Computed values

Q: What does r2SCAN+rVV10 give for orthorhombic N2O in Pnma, No. 62?
A: The volume is 14.5 Å³ per atom.